Simulation summary

rhombohedral Hf4S7Se (#160)
functional: PET-MAD-S 1.6 (machine-learned potential)
elastic constant C44: 28.02 GPa
Poisson's ratio (Hill average): 0.234
longitudinal speed of sound in a polycrystal: 3.802 km/s
transverse speed of sound in a polycrystal: 2.240 km/s
elastic Debye temperature: 258.1 K